Computed values

At the r²SCAN level, tetragonal lead(II) titanate shows a calculated band gap of 2.12 eV.